Simulation summary

Task: estimate the r2SCAN+rVV10 result for a 3-atom Nb cluster on bare GaN(10-10) (lowest heaped or upright form).
Answer: shortest intracluster Nb–Nb distance 2.40 Å, shortest distance to a surface N atom 1.91 Å, net Bader charge of the cluster 2.12 e, net Hirshfeld spin moment of the cluster 0.7 μB and cluster–substrate binding energy excluding the relaxation of the detached cluster (positive = bound) 7.49 eV